Simulation summary

formula; space group; case; functional; remark; result
Sc3GaO6 (scandium gallium oxide); R3; -; MACE-MPA-0+D3(BJ) (machine-learned potential); -; energy of mixing from Ga2O3 and Sc2O3 in the R-3 structure 20.14 meV/atom
Re3Se4Cl; P-1; freestanding sheet, 1L; DFT-LDA; doubtful: it includes the strain energy of another functional's geometry; formation energy -0.39 eV/atom
2H-VS2; -; -; PBE+D3(BJ); -; formation energy -0.99 eV/atom
Cu-Al compound CuAl6; C2/m; (100) face, 11.2 Å slab; DFT (PBE); -; density of states within about 0.2 eV of the Fermi level 0.399 states/eV per atom
Pt-Ni compound PtNi2; P2/m; (001) face, 6.3 Å slab; MEAM (force field); -; surface energy 1.60 J/m2
MoSeTe; Pnma; sheet, 1 layer; DFT-LDA; -; work function 4.80 eV
ordered Mg0.5Zn0.25Hg0.25Se0.25Te0.75; Aem2; -; DFT (PBE); -; formation energy -0.64 eV/atom
ordered Cd0.5Hg0.5Se0.5Te0.5; P3m1; neutral mercury on the selenium site (Hg_Se), 36-site supercell; DFT-LDA; -; "net spin moment of the cell 0.000 μB; largest spin moment on one atom 0.000 μB"
rhombohedral K2Sn2O3; R-3m; -; WC; -; computed band gap 0.98 eV
Zr-Al compound Zr2Al; I4/mcm; (101) face, 12.7 Å slab; PET-MAD-S 1.6 (machine-learned potential); -; surface energy 1.76 J/m2
WMoTe4; Pmmn; sheet, 1 layer; DFT-LDA; doubtful: it includes the strain energy of another functional's geometry; formation energy -0.13 eV/atom
TiGeSi; C2/c; (001) surface, 8.7 Å film; DFT (PBE); -; work function 3.81 eV